## ZnO in P63mc
r2SCAN + spin-orbit coupling results
valence-band spin-splitting energy: 0.00 meV
spin splitting of the conduction band: 0.00 meV

## F6LiScSn in P312
r2SCAN shifted to the HSE06 gap results
refractive index extrapolated to infinite wavelength: 1.64
ε_inf: 2.68
real refractive index (589 nm): 1.66
long-wavelength birefringence: 0.002
Δn(589 nm): 0.001
Abbe number: 33

## Cl6KLiPa in P-31c
r2SCAN+rVV10 results
saturation magnetisation μ_0M_s: 0.044 T

## Cu2Pd4Pt3 in C2/m
DFT-r2SCAN results
4d-projected electron count per Pd site in the occupied bands: 9.3
centre of gravity of the occupied Pd 4d states with respect to the Fermi energy: -2.79 eV
5d-projected electron count per Pt site in the occupied bands: 9.0
centre of gravity of the occupied Pt 5d states with respect to the Fermi energy: -3.10 eV
3d-projected electron count per Cu site in the occupied bands: 9.7
centre of gravity of the occupied Cu 3d states with respect to the Fermi energy: -2.18 eV

## CuF6Nb in P-31c
DFT-r2SCAN results
electron effective mass for density of states calculations: 12 m₀
NC (300 K): 1e+21 per cm³
energy distance from the lowest conduction band to the next: 0.00 eV
hole effective mass mp*: 8.9 m₀
mdh*: 22 m₀
effective density of states in the valence band at 300 K: 2.6e+21 per cm³

## CaRhSn3 in I4mm
DFT-r2SCAN results
bare conduction-electron plasma energy Ep: 4.02 eV
minimum Drude plasma frequency over polarization directions: 3.70 eV
lowest plasmon energy: 13.38 eV
localised surface plasmon Q factor (−ε1/ε2) for 633 nm light: 0.04
percentage of solar radiation absorbed by an opaque slab: 38 %
daylight transmission at 10 nm thickness: 24 %

## C4H12B10O4 in P-1
r2SCAN+rVV10 results
electron effective mass for density of states calculations: 3.1 m₀
NC (300 K): 1.4e+20 per cm³
energy distance from the lowest conduction band to the next: 0.99 eV
hole effective mass mp*: 4.0 m₀
mdh*: 9.3 m₀
effective density of states in the valence band at 300 K: 7.2e+20 per cm³

## AgPdZn5 in Imma
DFT-r2SCAN results
Zn–Zn nearest-neighbor distance: 2.59 Å
nearest-neighbour bond length d(Pd–Zn): 2.61 Å
nearest-neighbour bond length d(Ag–Zn): 2.63 Å

## AsRbTe2 in P1
r2SCAN+rVV10 results
4p-projected electron count per Rb site in the occupied bands: 6.0
rubidium 4p band centre (filled states only, valence band top at zero): -11.64 eV
4s-projected electron count per As site in the occupied bands: 1.8
arsenic 4s band centre (filled states only, valence band top at zero): -11.03 eV
4p-projected electron count per As site in the occupied bands: 3.2
arsenic 4p band centre (filled states only, valence band top at zero): -4.10 eV

## CaPb4Te5 in I4/mmm
r2SCAN+rVV10 results
tellurium 5p band centre (filled states only, valence band top at zero): -1.92 eV

## As2Pd in Pnnm
DFT-r2SCAN results
zz component of the As electric-field-gradient tensor in its principal axis system: 6.29 ×10²¹ V/m²
electric field gradient asymmetry η at the arsenic nucleus: 0.29
absolute value of eQV_zz/h at the arsenic nucleus: 47.3 MHz
frequency of the uppermost As NQR line: 24.0 MHz

## HfI3 in P63/mcm
r2SCAN+rVV10 results
worst-axis ρ0λ: 132 ×10⁻¹⁶ Ω m²

## Bi2RhSr6 in P-62m
r2SCAN+rVV10 results
formation enthalpy: -0.66 eV atom⁻¹

## Ca2O5PdSr in Immm
DFT-r2SCAN results
r2SCAN-calculated gap in the absence of spin-orbit effects: 0.12 eV

## low-temperature Br5PbTl3
r2SCAN shifted to the HSE06 gap + spin-orbit coupling results
refractive index extrapolated to infinite wavelength: 2.37
ε_inf: 5.63
real refractive index (589 nm): 2.55
long-wavelength birefringence: 0.023
Δn(589 nm): 0.035
Abbe number: 9.4

## Bi2FeNiTi2 in I-42d
DFT-r2SCAN results
zz component of the Ni electric-field-gradient tensor in its principal axis system: -0.53 ×10²¹ V/m²
electric field gradient asymmetry η at the nickel nucleus: 0.00
absolute value of eQV_zz/h at the nickel nucleus: 2.10 MHz
frequency of the uppermost Ni NQR line: 1.05 MHz
zz component of the Bi electric-field-gradient tensor in its principal axis system: -7.25 ×10²¹ V/m²
electric field gradient asymmetry η at the bismuth nucleus: 0.86